Calculated properties

Al2CS (I-42d), N on S's site | r2SCAN with HSE06 band edges (remark: further charges may be stable) | unpaired electron count at charge 0 1 | unpaired electron count at charge -1 0.00
InAlN₂ (#26), N(In) | r2SCAN with HSE06 band edges | unpaired electron count at charge +2 0.00 | unpaired electron count at charge +1 1 | unpaired electron count at charge 0 0.00 | unpaired electron count at charge -1 1
α-Al₂O₃ (#167), Oᵢ | r2SCAN with HSE06 band edges (remark: further charges may be stable) | unpaired electron count at charge +1 1 | unpaired electron count at charge 0 0.00 | unpaired electron count at charge -2 0.00
ErBi₂O₄Cl (#123), S(Cl) | r2SCAN with HSE06 band edges (remark: further charges may be stable) | unpaired electron count at charge 0 1 | unpaired electron count at charge -1 0.00
Hf₃N₄ (#12), V(N), site 4i at 0.15 0 0.34 | r2SCAN with HSE06 band edges (remark: further charges may be stable) | unpaired electron count at charge +3 0.00 | unpaired electron count at charge +2 1
gittinsite (CaZrSi₂O₇), N(O), site 2b at 0 0.23 0.5 | r2SCAN with HSE06 band edges | unpaired electron count at charge +1 2 | unpaired electron count at charge 0 1 | unpaired electron count at charge -1 0.00
Y4GeTe4 (C2/m), manganese-on-yttrium substitution, 4i Wyckoff site with reduced coordinates (0.41, 0, 0.09) | r2SCAN+rVV10 with HSE06 band edges | unpaired electron count at charge 0 4 | unpaired electron count at charge -1 5
CuAu-ordered InAlAs₂, Asᵢ | r2SCAN+rVV10 with HSE06 band edges | unpaired electron count at charge +1 0.00 | unpaired electron count at charge 0 1 | unpaired electron count at charge -1 0.00
MgSn2O3 (Pnma), Ce on Sn's site, site 4c at 0.36 0.25 0.83 | r2SCAN with HSE06 band edges | unpaired electron count at charge +1 1 | unpaired electron count at charge -1 1
MgS (F-43m), P on S's site | r2SCAN with HSE06 band edges | unpaired electron count at charge +3 0.00 | unpaired electron count at charge +1 0.00 | unpaired electron count at charge 0 1 | unpaired electron count at charge -1 0.00
alpha-PbO2-type SnO₂ (#60), Ga(Sn) | r2SCAN with HSE06 band edges (remark: further charges may be stable) | unpaired electron count at charge 0 1 | unpaired electron count at charge -1 0.00
dolomite-type MgSn(BO₃)₂, Al(Mg) | r2SCAN with HSE06 band edges | unpaired electron count at charge +1 0.00 | unpaired electron count at charge 0 1 | unpaired electron count at charge -1 0.00
CdI2-type ZrSe₂, Mn(Zr) | r2SCAN+rVV10 with HSE06 band edges | unpaired electron count at charge 0 3 | unpaired electron count at charge -1 4
cuspidine (Ca₄Si₂O₇F₂), La(Ca), site 4e at 0.03 0.08 0.32 | r2SCAN with HSE06 band edges (remark: further charges may be stable) | unpaired electron count at charge +1 0.00 | unpaired electron count at charge 0 1
Ga₂S₃ (#44), Ga(S), site 4d at 0 0.33 0.24 | r2SCAN with HSE06 band edges (remark: further charges may be stable) | unpaired electron count at charge +1 0.00 | unpaired electron count at charge -1 0.00 | unpaired electron count at charge -2 1
ε-Ag2V4O11 (C2/m), Ag vacancy | r2SCAN with HSE06 band edges (remark: further charges may be stable) | unpaired electron count at charge 0 1 | unpaired electron count at charge -1 0.00